VTiTaO6 (space group P42nm) by DFT (r2SCAN) (remark: doubtful) → reciprocal of the direction-averaged inverse hole effective mass 2.133 mₑ
SSe2 (space group P1, no. 1), -1.2% (001) biaxial strain by N12-SX (remark: doubtful) → reciprocal of the direction-averaged inverse hole effective mass 1.351 mₑ
MoS3 (space group Pnma), -1.2% biaxial strain in the (001) plane by non-SCC DFTB+LJ (tight binding) (remark: doubtful) → reciprocal of the direction-averaged inverse hole effective mass 1.618 mₑ
Cl2NbSe2, ultrathin sheet, uniaxially strained in-plane by +2%, normal to a shortest lattice vector, remaining dimensions unchanged by GLLB-SC → reciprocal of the direction-averaged inverse hole effective mass 8.035 mₑ